1. m-HfO2, Lu-for-Hf substitution (Lu_Hf), charge -1, atom: O with 2 Hf at 2.00 to 2.08 Å and 1 Lu at 2.14 Å, 2.1 Å from the defect: DFT (r2SCAN) O Bader charge q (ground state) -1.31 e, Bader charge difference Δq of O (defective minus pristine crystal) -0.01 e